DFT results

HfZrN2 (P-6m2), P-6m2 order with 50% unlike pairs / AM05 / relative energy vs. the P-6m2 ordering with 17% heteroatomic pairs -1.446 meV atom⁻¹